Computed values

PET-OMat-S (machine-learned potential) run on Co6Ti5Sc [Immm, orthorhombic] finished: B_0 = 141 GPa
LDA run on ZnRhScMg [F-43m, cubic], (1 1 0) surface plane, d_slab = 9.0 Å (remark: doubtful: it includes the strain energy of another functional's geometry) finished: surface energy γ = 1.6 J/m2
sX-LDA run on Al2O3 [C2/c, monoclinic], (0 1 0) surface plane, d_slab = 11.5 Å finished: conduction band minimum below the vacuum level = 3.5 eV [measured: Al2O3 (phase not stated): electron affinity 1 eV]
r²SCAN run on Pd4Sr2P3 [I-4m2, tetragonal], (1 0 0) surface plane, d_slab = 4.2 Å finished: D(E) averaged from about 0.2 eV below to about 0.2 eV above E_F = 0.476 states/eV per atom
r²SCAN run on CdBr2, Zn-on-Cd substitution in a sheet, 1 of 12 replaced finished: substitution energy E_sub = 0.3 eV
r²SCAN+D3(BJ) run on zincblende GaSb [F-43m, cubic], Zr-on-Ga substitution, 1 of 16 replaced finished: total spin moment m_s of the cell = 0.999 μB, maximum local spin moment = 0.540 μB
TM run on ordered Hf0.5Zr0.5Ge [Pmc21, orthorhombic] finished: D(E) averaged from about 0.2 eV below to about 0.2 eV above E_F = 0.210 states/eV per atom
GGA-PBEsol run on Al2SiO5 [Cmcm, orthorhombic] finished: hole effective mass (harmonic mean over directions) = 2.231 m₀
r²SCAN run on LaScZn2 [P4/mmm], (110) surface, 9.7 Å film finished: ⟨d_NN⟩ = 2.886 angstrom, geometric slab thickness excluding atomic radii = 7.689 angstrom, shortest interatomic distance = 2.757 angstrom
GGA-PBEsol run on CoBaP2O7 [P-1, triclinic] finished: maximum local spin moment = 2.508 μB
GGA-PBEsol run on Sr2AuZn3 [Fmmm], neutral Zn vacancy (site 2 of 2), 36-atom cell, from the pure elements finished: energy of formation = 0.7 eV
GGA-PBEsol run on Hf5In [P4/mmm] (remark: without LO-TO splitting) finished: top zone-centre optical mode = 149 1/cm
OFR2 run on In2TaTi3 [P4/mmm, tetragonal] finished: D(E) averaged from about 0.2 eV below to about 0.2 eV above E_F = 0.677 states/eV per atom
r²SCAN run on BiAgSrBa [F-43m, cubic], (1 1 0) surface plane, d_slab = 8.6 Å finished: surface energy γ = 0.5 J/m2
r²SCAN run on Sc8As3PTe3 [R-3m, rhombohedral], neutral Sc vacancy (5-fold site), 30-atom supercell finished: average outward breathing displacement of the defect's nearest neighbours = 0.016 angstrom, maximum change in position of a host atom = 0.127 angstrom
r²SCAN run on B2 AlCo, B-on-Al substitution, x_B = 3.12% finished: cell parameter a = 2.813 angstrom, mean dopant–neighbour distance over the 8 closest atoms = 2.323 angstrom, volume change per atom = -1.047 %